Simulation summary

When ruthenium aluminide (RuAl) (space group Pm$\bar{3}$m, #221) ([110] tensile deformation with full transverse and shear relaxation) is calculated with r2SCAN (remark: run without spin, though a magnetic state lies lower at the highest stress; past the first instability in r2SCAN), the lateral strain normal to both the tensile axis and [001] at 17.5% elongation is -2.6 %, the lateral strain normal to both the tensile axis and [001] at 20% elongation is -2.9 %, the lateral strain normal to both the tensile axis and [001] at 22.5% elongation is -3.2 %, the lateral strain normal to both the tensile axis and [001] at 25% elongation is -3.5 %, the lateral strain normal to both the tensile axis and [001] at 27.5% elongation is -3.7 % and the lateral strain normal to both the tensile axis and [001] at 30% elongation is -3.9 %.
We ran r2SCAN on CoSi2 (space group Fm-3m) (fluorite-type structure, in tension along [111], other stresses relaxed) and found that its lateral strain ε$_{lat}$ parallel to [1$\bar{1}$0] at 1% axial extension is -0.3 %, its lateral strain ε$_{lat}$ parallel to [1$\bar{1}$0] at 2.5% axial extension is -0.7 %, its lateral strain ε$_{lat}$ parallel to [1$\bar{1}$0] at 5% axial extension is -1.4 %, its lateral strain ε$_{lat}$ parallel to [1$\bar{1}$0] at 7.5% axial extension is -2.2 % and its lateral strain ε$_{lat}$ parallel to [1$\bar{1}$0] at 8.8% axial extension is -2.6 %.
We ran r2SCAN on tantalum mononitride (TaN) (space group P$\bar{6}$m2, #187) (WC-type phase, stretched in the [0001] direction under uniaxial stress conditions) and found that its lateral strain ε$_{lat}$ parallel to [2$\bar{1}$$\bar{1}$0] at 15% axial extension is -1.6 %.
When indium(III) phosphide (InP) (space group F$\bar{4}$3m, #216) (constant hydrostatic P = 8 GPa, tension ∥ [111], other σ$_{ij}$ relaxed, σ and ε referenced to the state under P alone) is calculated with r2SCAN, the lateral strain normal to both the tensile axis and [1$\bar{1}$0] at 15% elongation is -3.6 %, the lateral strain normal to both the tensile axis and [1$\bar{1}$0] at 17.5% elongation is -3.9 %, the lateral strain normal to both the tensile axis and [1$\bar{1}$0] at 20% elongation is -4.3 %, the lateral strain normal to both the tensile axis and [1$\bar{1}$0] at 22.5% elongation is -4.6 %, the lateral strain normal to both the tensile axis and [1$\bar{1}$0] at 23.8% elongation is -4.6 % and the lateral strain normal to both the tensile axis and [1$\bar{1}$0] at 25% elongation is -4.7 %.